{"formula": "ScZr2C2", "sg": "Immm", "xc": "r2SCAN", "nearest-neighbour Zr–C distance [angstrom]": 2.25, "nearest-neighbour Sc–C distance [angstrom]": 2.39}
{"formula": "Cr2MoO8", "sg": "Cm", "xc": "r²SCAN+U+rVV10", "compression modulus [GPa]": 67}
{"formula": "NiPtCu", "sg": "Imm2", "xc": "r2SCAN", "net magnetization [μB per atom]": 0.38}
{"formula": "CuSc7S5", "sg": "Cmcm", "xc": "HSE06", "calculated band gap E_g [eV]": 0.00}